Calculated properties

According to GGA-PBE, PtNi3Ge2Si2 [Pm] (+1.5% biaxial strain in the (001) plane) has an a-axis lattice constant of 5.504 Å, a unit cell dimension b of 3.524 Å, a lattice constant c of 5.775 Å, a theoretical density of 8.489 g/cm^3, a mean nearest-neighbor separation of 2.358 Å and a shortest Pt nearest-neighbour distance of 2.378 Å.
At the r2SCAN meta-GGA level, a nanosheet of Hf₃VSe₈ (hafnium vanadium selenide) (remark: doubtful) shows an E_vac − E_F of 5.35 eV.
According to DFT-LDA, ordered Ge₀.₅Sn₀.₅PbC [#156] has an E_form of 1.06 eV atom⁻¹.
At the r2SCAN+rVV10 level, Fe7Co4Ni3 [P4/mmm] (at 8 GPa) shows a DOS within ~0.4 eV of E_F of 0.781 states/eV per atom, a spin polarization ratio near the Fermi energy of -67.06 % and a max. atomic spin moment m_s of 2.998 μB.
At the GGA-PBE level, HoNiGe₃ (holmium nickel germanide) [#65] shows an E_form of -0.56 eV atom⁻¹.
According to PBE+U, Zn₃InFeO₆ (zinc indium iron oxide) [#8] has a net magnetic moment μ of 0.00 μ_B/atom.
At the PBE+rVV10L level, TaAsF [#156] shows a DOS within ~0.2 eV of E_F of 0.292 states/eV per atom and an average Fermi velocity of 7.171 10⁵ m/s.
At the GGA-PBEsol level, a nanosheet of InSbSeTe₂ shows a mean nearest-neighbor separation of 2.882 Å, a geometric thickness (center to center of the outermost atoms) of 6.887 Å, an a-axis lattice constant of 4.179 Å and an average distance from the In site to its 6 nearest neighbors of 2.977 Å.
At the r2SCAN meta-GGA level, Mn6AuGaC2 [P4/mmm] (-0.5% biaxial strain in the (100) plane) shows a net magnetic moment μ of 1.84 μ_B/atom.
According to r2SCAN meta-GGA, Cd2PCl [P4mm] has a calculated bandgap of 1.43 eV.
According to GGA-PBEsol, a nanosheet of SnPtS₂Se₂ has an a-axis lattice constant of 3.664 Å, a unit cell dimension b of 6.325 Å, a mean nearest-neighbor separation of 2.462 Å and a geometric thickness (center to center of the outermost atoms) of 3.108 Å.
According to GFN1-xTB (tight binding), Ga₅AlAs₆ (gallium aluminum arsenide) [#21] ((001) biaxial strain, ε = +1%) has a mean atomic volume of 23.9 Å3/atom.
At the GGA-PBE level, Hf₃N₂O₃ [#63] (at 8 GPa) shows an electron band mass of 0.87 m₀.
According to GGA-PBEsol, ordered Hf₀.₂₅Zr₀.₅Ti₀.₂₅O₂ [#6] (remark: doubtful) has a m_h* (harmonic average over directions) of 1.579 m₀.
At the HSE06@PBE level, Mo2SSe3 [P-3m1] (+1.5% biaxial strain in the (0001) plane) shows a calculated minimum direct band gap of 1.661 eV.
According to PBE+D3(BJ), 1T-SnS₂ has a G_VRH of 23.54 GPa, a VRH Young's modulus of 58.13 GPa, an elastic stiffness constant C11 of 127.6 GPa, an elastic stiffness constant C12 of 33.10 GPa and an elastic stiffness constant C13 of 14.13 GPa.
According to PET-OMat-S (machine-learned potential), FeMo₂ intermetallic [#164] (P3̄m1 configuration, 67% heteroatomic pairs) has a mean atomic volume of 14.4 Å3/atom.
According to PBEsol+D3, ordered In₀.₇₅Ga₀.₂₅Se₀.₇₅S₀.₂₅ [#156] ((0001) biaxial strain, ε = -1.2%) has a calculated minimum direct band gap of 0.538 eV.
According to PBE+D3(BJ), WSSe [P-6m2] (+3% biaxial strain in the (0001) plane) has a mean atomic volume of 19.5 Å3/atom.
According to PET-OMat-S (machine-learned potential), ordered Al₀.₂₅In₀.₇₅As [#215] has a mean atomic volume of 28.0 Å3/atom.
According to GGA-PBEsol, GaScO3 [Cm] (+3.6% shear strain between [001] and [010]) (remark: doubtful) has a m_h* (harmonic average over directions) of 2.078 m₀.
According to SevenNet-0 (machine-learned potential), W₂Co₂CS [#31] (+1% uniaxial deformation along [010]) has a mean atomic volume of 11.6 Å3/atom.
According to HSE06@PBE, β-Si₃N₄ (-1.2% uniaxial deformation along [11̄00]) has a calculated minimum direct band gap of 6.003 eV. Experimentally, unstrained Si3N4 (c (cubic), Fd-3m) has a band gap of 4.8 eV.
According to GGA-PBE, TaSiC₂ [#186] has a DOS within ~0.2 eV of E_F of 0.346 states/eV per atom.
At the GGA-PBE level, BAlN₂ [#156] (remark: doubtful) shows an electron band mass of 0.79 m₀.
At the r2SCAN meta-GGA level, InAl₅PAs₅ [#8] shows a mean atomic volume of 23.3 Å3/atom.
According to PET-OMat-S (machine-learned potential), Ti₂TaCo₃ intermetallic [#8] has a mean atomic volume of 13.7 Å3/atom.
According to revPBE+D3(BJ), wurtzite AlAs [#186] ((0001) biaxial strain, ε = +2%) has a calculated minimum direct band gap of 1.537 eV. Experiment gives unstrained AlAs (F-43m) a smallest direct gap of 3.02 eV (298 K, at zone centre).
At the GGA-PBEsol level, ordered Hg₀.₅Zn₀.₅Se [#160] ((0001) biaxial strain, ε = -1%) shows an E_strained − E_unstrained of 1.738 meV/atom and an average in-plane stress (tensile positive) of -0.933 GPa.
According to PET-OMat-S (machine-learned potential), Pt₃LiPd intermetallic [#11] has a G_VRH of 66.96 GPa, a VRH Young's modulus of 177.8 GPa, a highest phonon frequency at q = 0 for the cell used in the calculation of 371.9 cm-1 and an energy relative to the ordered P2/m structure of 14.93 meV/atom.
At the SevenNet-l3i5 (machine-learned potential) level, MgNi2Si [P63/mmc] shows a mean atomic volume of 13.4 Å3/atom.
At the RPBE level, rock-salt PbSe [Fm-3m] (+1.6% uniaxial strain along [110]) shows an E_strained − E_unstrained of 1.177 meV/atom and a uniaxial tensile stress (negative in compression) of 0.826 GPa.